First-principles data

Task: estimate the hybrid DFT (HSE06) result for trigonal AgCuMgF6 (space group P-31c).
Answer: electronic permittivity 5.80, refractive index 2.41, birefringence 0.230, reflectance below the gap 0.171 and electronic polarisability 16.8 Å³ per formula unit

Q: What does hybrid DFT (HSE06) give for orthorhombic Sb3AsS6 (space group Cmc21)?
A: The electronic permittivity is 7.68, the refractive index is 2.77, the birefringence is 0.069, the reflectance below the gap is 0.221 and the electronic polarisability is 44.5 Å³ per formula unit.

Task: estimate the DFT (r2SCAN) result for Zn2Ta2O7 (space group C2/c) (remark: has imaginary modes).
Answer: electronic permittivity 3.79, refractive index 1.95, birefringence 0.045, reflectance below the gap 0.103, electronic polarisability 17.1 Å³ per formula unit and highest polar longitudinal frequency 968 cm-1

Q: What does hybrid DFT (HSE06) give for AgCoO2 (space group P63/mmc)?
A: The electronic permittivity is 7.14, the refractive index is 2.67, the birefringence is 0.200, the reflectance below the gap is 0.207 and the electronic polarisability is 6.99 Å³ per formula unit.

Q: What does hybrid DFT (HSE06) give for triclinic LiMnO(PO4) (space group P-1)?
A: The electronic permittivity is 4.58, the refractive index is 2.14, the birefringence is 0.440, the reflectance below the gap is 0.132 and the electronic polarisability is 10.3 Å³ per formula unit.

Q: What does hybrid DFT (HSE06) give for Ba8ZrTi7O24 (space group I4mm)?
A: The electronic permittivity is 4.92, the refractive index is 2.22, the birefringence is 0.079, the reflectance below the gap is 0.143 and the electronic polarisability is 71.3 Å³ per formula unit.

Task: estimate the r²SCAN+U and HSE06 result for orthorhombic Ag2CrF5 (space group Immm).
Answer: electronic permittivity 2.74, ionic permittivity 4.09, refractive index 1.65, birefringence 0.044, reflectance below the gap 0.061 and electronic polarisability 9.51 Å³ per formula unit

Task: estimate the hybrid DFT (HSE06) result for Rb3As (space group P63/mmc).
Answer: electronic permittivity 6.34, refractive index 2.52, birefringence 0.204, reflectance below the gap 0.186 and electronic polarisability 25.5 Å³ per formula unit

Q: What does hybrid DFT (HSE06) give for rhombohedral Ca2LaBiO6 (space group R-3)?
A: The electronic permittivity is 3.87, the refractive index is 1.97, the birefringence is 0.002, the reflectance below the gap is 0.106 and the electronic polarisability is 18.0 Å³ per formula unit.

Task: estimate the DFT (r2SCAN) result for orthorhombic SnB2S4 (space group Cccm) (remark: has imaginary modes).
Answer: electronic permittivity 7.78, refractive index 2.79, birefringence 0.206, reflectance below the gap 0.223, electronic polarisability 21.7 Å³ per formula unit and highest polar longitudinal frequency 723 cm-1

Task: estimate the r²SCAN and r²SCAN+rVV10 result for monoclinic Ba2CaAl2As4 (space group C2/m).
Answer: electronic permittivity 8.96, ionic permittivity 7.77, refractive index 2.99, birefringence 0.142, reflectance below the gap 0.249 and electronic polarisability 41.7 Å³ per formula unit

Q: What does hybrid DFT (HSE06) give for monoclinic dibismuth trimolybdenum dodecaoxide (space group C2/c)?
A: The electronic permittivity is 4.69, the refractive index is 2.17, the birefringence is 0.118, the reflectance below the gap is 0.136 and the electronic polarisability is 32.3 Å³ per formula unit.